## Pt(OH)(g) dissociating to Pt(g) and OH(g)
PBE0-D3(BJ)//ωB97X-D3(BJ) results
remark: not checked against measurements; a ground state's spin is unsure
bond dissociation energy at 0 K: 2.96 eV

## the gas-phase dissociation Ta(NEt)H3 → Ta(NEt)H2 + H
B2GP-PLYP-D3(BJ)//ωB97X-D3(BJ) results
remark: not checked against measurements
bond dissociation energy at 0 K: 3.39 eV

## gas-phase dissociation SnMe2F2 → SnMeF2 + CH3
ωB97M-V//ωB97X-D3(BJ) results
remark: not checked against measurements
bond dissociation energy at 0 K: 2.95 eV

## gas-phase dissociation SiMe2Ph → SiMe2 + Ph
B2GP-PLYP-D3(BJ)//ωB97X-D3(BJ) results
remark: not checked against measurements
bond dissociation energy at 0 K: 3.28 eV

## gas-phase dissociation BMe2(CH2tBu) → BMe(CH2tBu) + CH3
B2GP-PLYP-D3(BJ)//ωB97X-D3(BJ) results
remark: not checked against measurements
bond dissociation energy at 0 K: 4.20 eV

## gas-phase dissociation GeCl2(py) → GeCl(py) + Cl, py: pyridine
B2GP-PLYP-D3(BJ)//ωB97X-D3(BJ) results
remark: not checked against measurements
bond dissociation energy at 0 K: 4.05 eV

## the gas-phase dissociation GaH2(NHMe) → GaH(NHMe) + H
PBE0-D3(BJ)//ωB97X-D3(BJ) results
remark: not checked against measurements
bond dissociation energy at 0 K: 3.34 eV

## the gas-phase dissociation iPrOH → OiPr + H, parent molecule: isopropanol
ωB97M-V//ωB97X-D3(BJ) results
remark: not checked against measurements
bond dissociation energy at 0 K: 4.42 eV

## dissociation of RhOCl2 into RhCl2 and O in the gas phase
CCSD(T)//ωB97X-D3(BJ) results
remark: not checked against measurements; some of this molecule's thresholds have a large triples correction
bond dissociation energy at 0 K: 3.66 eV

## gas-phase dissociation B(SiMe3)Cl2 → B(SiMe3)Cl + Cl
r²SCAN-D4//ωB97X-D3(BJ) results
remark: not checked against measurements
bond dissociation energy at 0 K: 4.99 eV

## gas-phase dissociation NEt2 → CH3CHNCH2CH3 + H, parent molecule: diethylaminyl radical
B2GP-PLYP-D3(BJ)//ωB97X-D3(BJ) results
remark: not checked against measurements
bond dissociation energy at 0 K: 1.19 eV

## dissociation of Ti(O)H into TiH and O in the gas phase
PBE0-D3(BJ)//ωB97X-D3(BJ) results
remark: not checked against measurements
bond dissociation energy at 0 K: 6.75 eV

## gas-phase dissociation (CF3)2C=CH2 → CF3CCH2 + CF3, parent molecule: hexafluoroisobutene
r²SCAN-D4//ωB97X-D3(BJ) results
remark: not checked against measurements
bond dissociation energy at 0 K: 4.15 eV

## dissociation of RhI4 into RhI3 and I in the gas phase
r²SCAN-D4//ωB97X-D3(BJ) results
remark: not checked against measurements; a ground state's spin is unsure
bond dissociation energy at 0 K: 1.79 eV

## dissociation of RhClBr2 into RhClBr and Br in the gas phase
PBE0-D3(BJ)//ωB97X-D3(BJ) results
remark: not checked against measurements; a ground state's spin is unsure
bond dissociation energy at 0 K: 1.66 eV

## gas-phase dissociation SnCl3(NMe2) → SnCl3 + NMe2
ωB97M-V//ωB97X-D3(BJ) results
remark: not checked against measurements
bond dissociation energy at 0 K: 2.47 eV

## the gas-phase dissociation ScOF → ScO + F
CCSD(T)//ωB97X-D3(BJ) results
remark: not checked against measurements
bond dissociation energy at 0 K: 6.04 eV

## the gas-phase dissociation n-C5H12 → nPr + C2H5, parent molecule: pentane
CCSD(T)//ωB97X-D3(BJ) results
remark: not checked against measurements
bond dissociation energy at 0 K: 3.73 eV

## gas-phase dissociation TeMe(CF3) → Te(CF3) + CH3
PBE0-D3(BJ)//ωB97X-D3(BJ) results
remark: not checked against measurements
bond dissociation energy at 0 K: 2.33 eV

## gas-phase dissociation Rh(Me-amd)(CO)2 → Rh(Me-amd)(CO) + CO, Me-amd: N,N'-dimethylacetamidinato
ωB97M-V//ωB97X-D3(BJ) results
remark: not checked against measurements
bond dissociation energy at 0 K: 2.01 eV

## the gas-phase dissociation FeF2(CO)2 → FeF2(CO) + CO
r²SCAN-D4//ωB97X-D3(BJ) results
remark: not checked against measurements
bond dissociation energy at 0 K: 0.72 eV

## cleavage of the AsO(OH)–OH bond in gas-phase AsO(OH)2
PBE0-D3(BJ)//ωB97X-D3(BJ) results
remark: not checked against measurements
bond dissociation energy at 0 K: 1.63 eV

## the gas-phase dissociation Al(iPr) → Al + iPr
CCSD(T)//ωB97X-D3(BJ) results
remark: not checked against measurements
bond dissociation energy at 0 K: 2.59 eV

## gas-phase dissociation InMe2 → InMe + CH3
ωB97M-V//ωB97X-D3(BJ) results
remark: not checked against measurements
bond dissociation energy at 0 K: 1.12 eV

## gas-phase dissociation Ni(CO)3(NCMe) → Ni(CO)3 + MeCN, NCMe: acetonitrile
ωB97M-V//ωB97X-D3(BJ) results
remark: not checked against measurements
bond dissociation energy at 0 K: 0.51 eV

## dissociation of C2F5CN into CF3CFCN and F in the gas phase, parent molecule: pentafluoropropionitrile
r²SCAN-D4//ωB97X-D3(BJ) results
remark: not checked against measurements
bond dissociation energy at 0 K: 4.30 eV

## cleavage of the SbO–OH bond in gas-phase SbO(OH)
ωB97M-V//ωB97X-D3(BJ) results
remark: not checked against measurements
bond dissociation energy at 0 K: 3.66 eV

## dissociation of NbFCl into NbCl and F in the gas phase
CCSD(T)//ωB97X-D3(BJ) results
remark: not checked against measurements
bond dissociation energy at 0 K: 6.57 eV

## gas-phase dissociation SbH2(OiPr) → SbH2 + OiPr
ωB97M-V//ωB97X-D3(BJ) results
remark: not checked against measurements
bond dissociation energy at 0 K: 2.72 eV

## dissociation of CH2I into CHI and H in the gas phase
CCSD(T)//ωB97X-D3(BJ) results
remark: not checked against measurements; a ground state's spin is unsure; spin-contaminated
bond dissociation energy at 0 K: 4.39 eV

## cleavage of the Ir(OH)–OH bond in gas-phase Ir(OH)2
r²SCAN-D4//ωB97X-D3(BJ) results
remark: not checked against measurements; a ground state's spin is unsure
bond dissociation energy at 0 K: 4.12 eV

## gas-phase dissociation SnH2(OMe)2 → SnH2(OMe) + OCH3
PBE0-D3(BJ)//ωB97X-D3(BJ) results
remark: not checked against measurements
bond dissociation energy at 0 K: 3.12 eV